DFT results

hybrid DFT (HSE06) gives rhombohedral Na<sub>4</sub>CeY<sub>3</sub>Se<sub>8</sub> in R-3m, no. 166 a calculated band gap of 2.73 eV. hybrid DFT (HSE06) predicts that orthorhombic K<sub>3</sub>WOS<sub>3</sub>Cl in Pca2<sub>1</sub>, no. 29 has a calculated band gap of 3.41 eV. hybrid DFT (HSE06) gives Sr2CrZrO6 in I4/m a calculated band gap of 1.95 eV. hybrid DFT (HSE06) gives orthorhombic CsRa<sub>2</sub>BiO<sub>5</sub> in Immm, no. 71 a calculated band gap of 2.57 eV.